First-principles data

Task: estimate the r2SCAN+rVV10 result for 3-hexyne adsorbed on Ru(0001), with a full layer of H in fcc hollows (coverage 0.99 per nm², reacted: C6H11 (with H from the surface, on H and Ru)) (remark: not checked against measurements; other products may be lower).
Answer: reactive adsorption energy from the gas (negative if exothermic) -1.51 eV

Task: estimate the rev-vdW-DF2 result for a coherent epitaxial Nb layer on a one-monolayer-thick WSe2 sheet (remark: the same calculation in r2SCAN+rVV10 missed its lab check on wetting; the program warned about an electronic state).
Answer: binding energy per atom of the first monolayer relative to free atoms (positive = bound) 4.72 eV

Task: estimate the r2SCAN+rVV10 result for the SiH3/cubic TaN(100) adsorption system (bare surface, distorted) (molecularly adsorbed at 0.65 per nm²) (remark: this method missed its lab check; the thin slab distorts; the surface is metastable, as it has a lower form; at best metastable, as a reacted form is lower in r2SCAN+rVV10).
Answer: adsorption energy (negative if bound) -2.97 eV

Q: What does DD-RSH-CAM give for N_Se in wurtzite cadmium selenide?
A: The distance between N and its nearest neighbor Cd in the -1 charge state is 2.17 Å and the N off-site displacement, q = -1 is 0.01 Å.

Task: estimate the HSE06 hybrid DFT result for interstitial vanadium (V, which isn't a vacancy) in diamond cubic Si [Fd-3m] (net spin 4 μB at charge +1 and 5 μB at charge 0) (remark: the spin is unsure; this level is far from its measurements).
Answer: (0/1+) donor level above the valence band 0.98 eV and donor ionization energy (0/1+) 0.16 eV

Q: What does LDA on r2SCAN geometries give for the CTB on (111) in cubic aluminum antimonide [No. 216] (rotation-type twin, compressed by 3% perpendicular to the fault plane, constant-stress enthalpy including the work term)?
A: The −eΔφ across the fault, going toward the cation face (φ = electrostatic potential) is 0.008 eV.

Task: estimate the r2SCAN+rVV10 on r2SCAN geometries result for a single Ru interstitial in amorphous SiOₓ, x = 1.5 (charge state 0, averaged over the lowest-energy site in each cell) (remark: not checked against measurements; the glass is a bond-switching model).
Answer: dissolution energy relative to bulk Ru 1.33 eV and solution energy (atomic Ru reference) -5.34 eV

Task: estimate the r2SCAN + T-matrix and Boltzmann transport result for O on As's site in zinc-blende InAs [F-43m] (charge +1, no free-carrier scattering, 1e20 defects/cm³) (remark: this method missed its lab check on dopants that give free carriers; the defect's scattering is probably a little low; the host's gap nearly or wholly closes in this functional; rough, as an atom is too loosely held to be harmonic).
Answer: mean defect-induced phonon scattering rate at 0.5 THz 15 ns⁻¹, mean defect-induced phonon scattering rate at 1 THz 21 ns⁻¹, mean defect-induced phonon scattering rate at 1.5 THz 39 ns⁻¹ and mean defect-induced phonon scattering rate at 2 THz 69 ns⁻¹

Task: estimate the r2SCAN+rVV10 result for a tetragonal BaTiO3(001) thin film (space group P4mm) with rhodium (001) top and bottom electrodes shorted together (16 cation planes thick, ending in TiO2 below and BaO above, fcc Rh strained to fit the film, abrupt single-domain model, polarized toward the top interface, reached by spontaneous reversal from the opposite polarity, at the interface that the polarization points toward) (remark: not checked against measurements).
Answer: interface distance d from the film's terminal cations to the electrode's first atomic layer 3.11 Å, out-of-plane buckling of the electrode's atomic layer adjacent to the film 0.07 Å, net charge of the nearer electrode half by Bader partitioning, normalised to interface area -1.43 e/nm², mean Bader charge q_Bader of the film's outermost O -1.23 e and max. height of film O above the film's terminating cation layer -0.16 Å

Q: What does LAK on r2SCAN geometries give for a Zn atom (bonded to 4 O at 1.93 to 2.06 Å) in amorphous In-Ga-Zn oxide (In:Ga:Zn = 1:1:4) (defect-free, quenched sample 4) (remark: such values missed their lab check; a learned potential made the glass)?
A: The ⁶⁷Zn quadrupole coupling C_Q (eQV_zz/h) is -19.8 MHz.

Task: estimate the HSE06 hybrid DFT result for N_O in anatase (titanium dioxide) (most stable configuration of each charge state) (remark: not checked against measurements).
Answer: ΔE_form at ε_vol = -1.5% (hydrostatic), q = -1, EF at VBM 33 meV, formation enthalpy change of the defect in charge state -1 with -2% equibiaxial strain in the (001) plane, Fermi energy at the valence-band edge 177 meV and ΔE_form (-1% strain, uniaxial stress ∥ [100], q = -1, EF at VBM, most stable orientation) 17 meV

Task: estimate the rev-vdW-DF2//r2SCAN+rVV10 result for the etch step CHF3(g) → CF2 (near the surface, with no covalent bond to it) + F (on 1 Al) + H (on 1 O) (CHF3 breaking its C-F bond) on bare α-Al2O3(0001) (1.37 nm² cell) (remark: not checked against measurements).
Answer: activation energy from the adsorbed state 0.56 eV, ETS − E_separated reactants -0.13 eV and reverse activation barrier, Ea,rev 0.03 eV